AuKO (space group #139) by r2SCAN -> mean atomic volume 21.7 Å³/atom
Be2MgK2Se4 (space group #12) by r2SCAN + SOC -> valence-band spin splitting Δv 0.00 meV, valence-band spin-splitting coefficient α 0.00 eV Å, CB spin splitting 0.00 meV, spin-splitting coefficient αCB 0.00 eV Å
Sn3PdIr2Y3 (space group #189) by r2SCAN -> plasma energy 3.74 eV, root mean square (RMS) electron velocity on the Fermi surface 5.49 ×10⁵ m/s, figure of merit ρ0λ 20.7 ×10⁻¹⁶ Ω m², lowest plasma frequency ωp 2.59 eV, ħω_p (max) 5.34 eV, figure of merit ρλ along the optimal transport axis 10.6 ×10⁻¹⁶ Ω m²
Rh8Pd (space group I4/mmm) by r2SCAN -> imaginary part of the interband dielectric function at 3 eV 16, imaginary part of the interband dielectric function at 5 eV 3.9
PtVNb14 (space group #123) by r2SCAN -> mean atomic volume 17.5 Å³/atom
GaSc (space group #123) by r2SCAN -> imaginary part of the interband dielectric function at 0.5 eV 39, imaginary part of the interband dielectric function at 0.75 eV 40, imaginary part of the interband dielectric function at 1 eV 29, imaginary part of the interband dielectric function at 1.25 eV 26, imaginary part of the interband dielectric function at 1.5 eV 19, imaginary part of the interband dielectric function at 2 eV 16
DyGdLi2F8 (space group #82) by r2SCAN -> net magnetic moment excluding Dy 4f moments 7 μB per formula unit, μ0M excluding Dy 4f moments 0.56 T
InCr3S5 (space group C2/m) by r2SCAN -> splitting between the top valence band and the next same-spin band 0.04 eV
Cd2GeTe4 (space group #82) by r2SCAN+rVV10 -> minimum Ge–Te interatomic distance 2.61 angstrom, minimum Cd–Te interatomic distance 2.82 angstrom
GaNi9Sr2 (space group #65) by r2SCAN -> compression modulus 123 GPa
Ti3Fe8Al (space group R3m) by r2SCAN -> average Ti Bader charge 1.29 e, average Fe Bader charge -0.60 e, average Al Bader charge 0.90 e
Zr4CSb2N (space group #164) by r2SCAN -> zirconium 4d occupation number per atom 2.9, band center ε_4d − EF of occupied Zr states -2.84 eV, carbon 2p occupation number per atom 3.3, band center ε_2p − EF of occupied C states -3.25 eV, antimony 5s occupation number per atom 1.6, band center ε_5s − EF of occupied Sb states -9.87 eV